Calculated properties

With PET-OMat-S (machine-learned potential), we obtain for Ag7Si2 (P-3m1, No. 164) (remark: without LO-TO splitting) a highest zone-center phonon of 186 cm⁻¹.

With GGA-PBEsol, we obtain for GaRuCaBaO6 (F-43m, No. 216) (remark: not the ground state; without LO-TO splitting) a highest zone-center phonon of 790 cm⁻¹.

Calculations on ordered NiGe0.25Si0.75 (P4mm, No. 99) with GGA-PBEsol (remark: without LO-TO splitting) yield a highest zone-center phonon of 389 cm⁻¹.

With MACE-MPA-0 (machine-learned potential), we obtain for V4C2SnPb (P-6m2, No. 187) (remark: without LO-TO splitting) a highest zone-center phonon of 484 cm⁻¹.

With GGA-PBEsol, we obtain for NiCr4Ta5 (P4/mmm, No. 123) (remark: without LO-TO splitting) a highest zone-center phonon of 294 cm⁻¹.

Calculations on Cu4Fe3 (R3, No. 146) with EAM (force field) (remark: without LO-TO splitting) yield a highest zone-center phonon of 253 cm⁻¹.

Calculations on Ga6Mn5 (Immm, No. 71) with GGA-PBEsol (remark: without LO-TO splitting) yield a highest zone-center phonon of 276 cm⁻¹.

With GGA-PBEsol, we obtain for Ir4MnGe6 (I-42m, No. 121) (remark: not the ground state; without LO-TO splitting) a highest zone-center phonon of 313 cm⁻¹.